First-principles data

[LC-ωPBE-D3(BJ)/SMD//B3LYP-D4 with no outer waters] aqueous conversion of [Cu(NH2OH)(H2O)5]²⁺ (octahedral, doublet, ligand bound by 1 amine N, protonated at O on N) to [Cu(NH2OH)(H2O)4]²⁺ (square pyramidal, doublet, ligand bound by 1 amine N, protonated at O on N), balanced by liquid water; ligand, in any protonation state: hydroxylamine (remark: not checked against measurements): ΔG° at 25 °C = 3.1 kJ mol⁻¹